DFT-PBE predicts that Al4As3N in No. 121 has an electron band mass of 0.15 m₀.
DFT-PBEsol predicts that Al2In2OS5 in No. 5 has an electron band mass of 0.15 m₀.
DFT (LDA) predicts that an isolated sheet of SeTeW in No. 186 (1-layer slab) has an electron band mass of 0.36 m₀.
PBE+D3(BJ) gives an isolated sheet of S2Se4Sn3 in No. 12 (1-layer slab) (remark: doubtful) an electron band mass of 0.34 m₀.
PW91 gives CsKY2Cd2N4 in I-42m (remark: doubtful: the gap is so narrow that the bands may be inverted) an electron band mass of 0.24 m₀.
PBE+D3(BJ) gives In6S3Se2Te in No. 8 an electron band mass of 0.09 m₀.
WC predicts that Al3As4B2GaP2 in No. 8 (remark: doubtful: the gap is so narrow that the bands may be inverted) has an electron band mass of 0.27 m₀.
PBE+D3(BJ) gives β-gallium(II) sulfide in No. 194 an electron band mass of 0.58 m₀.
GLLB-SC gives GeMg2P4Si in No. 82 an electron band mass of 0.62 m₀.
DFT-PBE predicts that Br2Cl9ILi12 in No. 12 has an electron band mass of 0.45 m₀.
DFT (r2SCAN) gives Cd5MgO6 in No. 156 an electron band mass of 0.11 m₀.
r²SCAN+D3(BJ) predicts that indium monosulfide in No. 194 has an electron band mass of 0.18 m₀. Experiment gives InS (orthorhombic, Pnnm) an electron mass of 0.4 m_e.